Computed values

- Ga2SrSi2(11-20) surface (No. 164), 6.3 Å film: sX-LDA (remark: doubtful: this k-mesh is coarse for a metal) workfunction 3.85 eV
- Ru2MnTa3, film, in (110) orientation,, about 9 Å thick, with Fe for the outermost Mn: PBEsol workfunction 4.67 eV
- TaYN2(11-20) surface (No. 194), 4.7 Å film: HSE06 workfunction 3.32 eV
- MoV(100) surface (No. 59), 9.2 Å film: HISS workfunction 4.01 eV
- Al3Fe4Mn(110) surface (No. 123), 4.0 Å film: HSE06 (remark: doubtful) workfunction 4.31 eV
- Y2Mg(110) surface (No. 123), 5.2 Å film: r2SCAN workfunction 3.15 eV
- Al5GaMn4(100) surface (No. 12), 11.8 Å film: WC workfunction 4.32 eV
- AlZn2Pt4La(10-10) surface (No. 166), 3.7 Å film: r2SCAN workfunction 3.54 eV
- Sc4ZnC2Bi(11-20) surface (No. 187), 5.0 Å film: HSE06 workfunction 3.34 eV
- ThC, film, in (001) orientation,, about 8 Å thick: PBEsol+SOC workfunction 2.71 eV
- SnIn2Rh2, film, in (10-10) orientation,, about 8 Å thick (on the ordered crystal's own axes), with Pb for the outermost In: HSE06 workfunction 4.20 eV
- V2Pt3Zn (P4/mmm), (110) surface, 7.7 Å film: BLYP workfunction 4.18 eV
- Zr2ScN3, film, in (10-10) orientation,, about 11 Å thick ({211} on the underlying cubic axes), with C for the outermost N: HSE06 workfunction 3.88 eV
- In5TiZr4(110) surface (No. 123), 6.5 Å film: r2SCAN+SOC workfunction 3.95 eV
- Au5Ta(10-10) surface (No. 189), 17.1 Å film: r2SCAN workfunction 5.18 eV
- AgCs2Cl(001) surface (No. 63), 19.5 Å film: r2SCAN workfunction 1.75 eV
- GaInSeTe, Pb incorporated on the In sublattice in a sheet, 1 in 9: WC (remark: doubtful) workfunction 4.25 eV
- InCu2Ag2(10-11) surface (No. 166), 7.5 Å film: HSE06 workfunction 4.00 eV
- delta-Ni3Nb(001) surface, 9.0 Å film: r2SCAN workfunction 4.26 eV
- Sn2Pd3Au2(001) surface (No. 12), 13.0 Å film: SOGGA workfunction 4.59 eV
- Pd3Co(100) surface (No. 139), 3.8 Å film: PBEsol workfunction 4.96 eV
- ScMg4Ca3(110) surface (No. 123), 13.4 Å film: MS-B86bl workfunction 3.12 eV
- PdTi2N(11-20) surface (No. 194), 7.4 Å film: r2SCAN+D3(BJ)-ATM workfunction 3.49 eV
- Pt6FeV2(10-10) surface (No. 189), 6.4 Å film: r2SCAN (remark: not the ground state) workfunction 5.04 eV